Simulation summary

| compound | system | theory | remark | result |
|---|---|---|---|---|
| Hf0.5Zr0.5O2 (polar orthorhombic Pca2₁) doped with Ca on 3.12% of the cation sublattice and charge-balanced by vacancies on 1.56% of O sites | (001) film, -3% biaxial strain, Zr16Hf15CaO63 SQS cell, homogeneous polarization switching with polar and spacer layers interchanged | r2SCAN+rVV10 | - | transition-state volume per cation 32.31 Å^3; calculated electronic band gap (at the transition state) 4.23 eV |
| Y–Ti co-doped polar o-phase HfO2 (Pca2_1) with Y on 6.25% and Ti on 3.12% of cation sites, compensated by vacancies on 1.56% of O sites | relaxed lattice parameters and positions (zero stress), one Hf29Y2TiO63 SQS, no configurational averaging | r2SCAN+rVV10 | - | volume per cation site 33.41 Å^3; mean polar shift of the anions from ideal fluorite positions 0.266 Å |
| polar orthorhombic (Pca21) Hf0.5Zr0.5O2 with Gd on 6.25% of the cation sites and compensating vacancies on 1.56% of the O sites | (001) film at -2% biaxial strain, one quasi-random Hf15Zr15Gd2O63 cell, uniform polarization reversal with oxygen crossing the cation planes, through Pbcm | r2SCAN+rVV10 | 4f levels left out | transition-state volume per cation 32.79 Å^3; calculated electronic band gap (at the transition state) 3.76 eV |
| Sc-doped wurtzite GaN with Sc on 25% of cation sites | (0001) epitaxial film, +3% biaxial strain, alloy modeled by one Ga36Sc12N48 SQS | r2SCAN+rVV10 | - | volume per cation site 24.74 Å^3; c/a axial ratio 1.500; average internal structural parameter u 0.3964; mean in-plane stress (tensile positive) 9.1 GPa |
| polar orthorhombic (Pca21) HfO2 with Ce on 6.25% of the cation sites | (001) film at -3% biaxial strain, one quasi-random Hf30Ce2O64 cell, uniform polarization reversal with oxygen crossing the cation planes, through Pbcm | r2SCAN+rVV10 | - | transition-state volume per cation 32.24 Å^3; calculated electronic band gap (at the transition state) 2.32 eV |
| P42/nmc tetragonal HfO2, Sc on 12.5% of cation sites, compensating O vacancies on 3.12% of O sites | epitaxially strained to the (111) plane of the polar phase at -2% biaxial strain, in its own lowest-energy orientation, single Hf28Sc4O62 SQS | r2SCAN+rVV10 | the tetragonal cell is distorted, and is tetragonal only on average | volume per cation site 32.58 Å^3; mean in-plane stress (tensile positive) -2.5 GPa |
| ZrO2 (polar orthorhombic, Pca2_1) with Al on 6.25% of cation sites and O-site vacancies of which 1.56% of O sites are compensating and 1.56% uncompensated | relaxed lattice parameters and positions (zero stress), one Zr30Al2O62 SQS, no configurational averaging | r2SCAN+rVV10 | - | volume per cation site 33.41 Å^3; mean polar shift of the anions from ideal fluorite positions 0.249 Å |
| Hf0.5Zr0.5O2 (polar orthorhombic Pca2₁) doped with Al on 6.25% of the cation sublattice and charge-balanced by vacancies on 1.56% of O sites | Hf15Zr15Al2O63 SQS (one configuration), (111) film strained biaxially by +1%, collective polarization reversal, o-t-o path | r2SCAN+rVV10 | the tetragonal structure is distorted | transition-state volume per cation 33.74 Å^3; calculated electronic band gap (at the transition state) 4.05 eV |
| polar orthorhombic ZrO2 (space group Pca2_1) with 3.12% of the cations replaced by Gd and 1.56% of the anions replaced by F | relaxed lattice parameters and positions (zero stress), one Zr31GdO63F SQS, no configurational averaging | r2SCAN+rVV10 | - | volume per cation site 34.15 Å^3; mean polar shift of the anions from ideal fluorite positions 0.287 Å |
| layered hexagonal (held flat) ZnO with Mg on 50% of the cation sites | stress-free, one quasi-random Zn24Mg24O48 cell | r2SCAN+rVV10 | - | volume per cation site 22.12 Å^3; c/a axial ratio 1.241 |
| antipolar orthorhombic (Pbca) ZrO2 with Ce on 12.5% of the cation sites, with the dopants clustered on neighbouring sites | supercell of Zr28Ce4O64, σij = 0 for all components | r2SCAN+rVV10 | - | volume per cation site 34.58 Å^3 |
| ZrO2 (polar orthorhombic Pca2₁) doped with Sr on 3.12% of the cation sublattice and charge-balanced by vacancies on 1.56% of O sites | (001) film, equibiaxial strain -1%, one SQS realization (Zr31SrO63), lowest unconstrained path found for polarization switching in 32 f.u. | r2SCAN+rVV10 | - | transition-state volume per cation 33.81 Å^3; calculated electronic band gap (at the transition state) 4.10 eV |
| ZrO2 (polar orthorhombic Pca2₁) doped with Cd on 3.12% of the cation sublattice and charge-balanced by vacancies on 1.56% of O sites | relaxed lattice parameters and positions (zero stress), one Zr31CdO63 SQS, no configurational averaging | r2SCAN+rVV10 | - | volume per cation site 34.02 Å^3; mean polar shift of the anions from ideal fluorite positions 0.280 Å |
| polar orthorhombic (Pca21) HfO2 | (011) film at +1% biaxial strain | r2SCAN+rVV10 | - | volume per cation site 33.49 Å^3; mean polar shift of the anions from ideal fluorite positions 0.278 Å; mean in-plane stress (tensile positive) 3.9 GPa |
| HfO2 (polar orthorhombic Pca2₁) doped with Sr on 3.12% of the cation sublattice and charge-balanced by vacancies on 1.56% of O sites | -2% biaxially strained (111) film, disorder represented by a single Hf31SrO63 SQS, concerted polarization flip via Pbcm as the oxygens pass between cations from one side of their plane to the other | r2SCAN+rVV10 | - | transition-state volume per cation 32.17 Å^3; calculated electronic band gap (at the transition state) 3.93 eV |
| silicon-doped Hf0.5Zr0.5O2, antipolar orthorhombic phase (Pbca), dopant concentration 6.25% of cation sites | epitaxially strained to the (001) plane of the polar phase at -3% biaxial strain, in its own lowest-energy orientation, single Hf15Zr15Si2O64 SQS | r2SCAN+rVV10 | - | volume per cation site 32.68 Å^3; mean in-plane stress (tensile positive) -1.8 GPa |